We ran DFT-LDA on a 2D form of As5P (remark: without LO-TO splitting) and found that its ω_max(Γ) is 365 1/cm.